Computed values

According to hybrid DFT (HSE06), Mg on Si's site next to Mg on Si's site in α-quartz SiO2 (P3221) (remark: Mg_Si–Mg_Si can rearrange into a lower defect; the host may rearrange around Mg_Si(+1); a lower state of Mg_Si(+1) may be missing) has a binding energy of the complex (Fermi energy at the valence band edge, energy released on pairing) of 1.79 eV.
According to DFT (r2SCAN), the (110) surface of chalcopyrite zinc germanium nitride (N-terminated, with ZnGe beneath) has an occupied surface-state level above the bulk VBM of 0.18 eV and a tensile surface stress τ averaged over in-plane directions of -0.2 N/m.
According to r2SCAN+rVV10, the (0001) surface of Sb4Te2S (R-3m) (ending in Sb over Sb and, on the other side, ending in Te over Sb) has a mean surface excess energy per unit area of 0.18 J/m², a cleavage energy of 22.4 meV/Å² and an average tensile surface stress (τ11 + τ22)/2 of 0.6 N/m.
At the DFT (r2SCAN) level, strontium tellurite (P2_1/c, #14) shows a hull distance of 0.0 meV per atom, an E_coh per atom of 4.62 eV per atom, a calculated density of 5.09 g/cc and a formation energy per atom including spin-orbit coupling of -2.096 eV per atom. Experimentally, SrTeO3 (phase not stated) has a density of 4.82 g/cm³.
At the r2SCAN+rVV10 with HSE06 band edges level, an Al-on-As antisite defect (Al_As) in K3AlAs2 (P-1, #2) (site 2i at 0.3 0.66 0.81) shows a transition level ε(1+/0) measured from the VBM of 0.13 eV, a transition level ε(1+/0) measured down from the CBM of 1.02 eV, a transition level ε(0/1-) measured from the VBM of 0.73 eV and a transition level ε(0/1-) measured down from the CBM of 0.42 eV.
According to r2SCAN with HSE06 band edges, a Cu-on-Zn antisite defect (Cu_Zn) in stannite copper zinc germanium selenide (in the growth that favours it most) has a formation energy (EF = Eg/2) of 0.11 eV.
According to hybrid DFT (HSE06), a N–Ba defect pair (N_O–Ba_Hf) in m-hafnium oxide (remark: Ba_Hf–N_O(+4) may not be converged; the host may rearrange around Ba_Hf–N_O(+3); the host may rearrange around Ba_Hf–N_O(+4)) has a transition level ε(4+/3+) measured from the VBM of 0.22 eV and a transition level ε(4+/3+) measured down from the CBM of 5.47 eV.
According to r2SCAN with HSE06 band edges, a Ba-on-Y antisite defect (Ba_Y) in double perovskite barium yttrium tantalate (Fm-3m, #225) (remark: further charges may be stable; The perfect crystal gains by a distortion that a defect or a carrier set off in another calculation, so it is probably unstable at 0 K, and these numbers are for the undistorted form) has a transition level ε(0/1-) measured from the VBM of 1.11 eV and a transition level ε(0/1-) measured down from the CBM of 3.85 eV.
At the r2SCAN with HSE06 band edges level, an O atom occupying a N lattice site (O_N) in gamma-tin nitride (in equilibrium with the phases into which the crystal would decompose) (remark: Its formation energy is below zero at every Fermi level, so either the crystal takes up this defect in bulk, or a competing phase that would limit it isn't listed) shows a formation energy (EF = Eg/2) of -0.99 eV.
According to DFT (r2SCAN), the (100) surface of Ta6SnSb (Pm-3, #200) (terminated by half a layer of Ta2Sb, with Ta beneath) has an outward relaxation of surface Ta atoms relative to the slab center of -0.32 Å and an outward relaxation of surface Sb atoms relative to the slab center of -0.01 Å.
At the DFT (r2SCAN) level, the (211) surface of Y3Cu3Sb4 (I-43d) (ending in Sb over Y) shows a vacuum work function of 3.83 eV.
At the DD-RSH-CAM level, the S vacancy (V_S) in AgGaSiS4 (I-4, #82) shows a transition level ε(2+/0) measured from the VBM of 1.41 eV, a transition level ε(2+/0) measured down from the CBM of 2.87 eV, a transition level ε(0/1-) measured from the VBM of 2.68 eV, a transition level ε(0/1-) measured down from the CBM of 1.59 eV, a transition level ε(1-/2-) measured from the VBM of 3.35 eV and a transition level ε(1-/2-) measured down from the CBM of 0.93 eV.